| formula | system | theory | remark | average Bader charge of Gd [e] | average Bader charge of Zr [e] | average Bader charge of O [e] |
|---|---|---|---|---|---|---|
| tetragonal (P42/nmc) ZrO2 with Gd on 6.25% of the cation sites and compensating vacancies on 1.56% of the O sites | clamped to the polar phase's (001) plane at +3% biaxial strain, in its own lowest orientation, one quasi-random Zr30Gd2O63 cell | r²SCAN+rVV10 | the tetragonal cell is distorted, and is tetragonal only on average | 2.23 | 2.68 | -1.35 |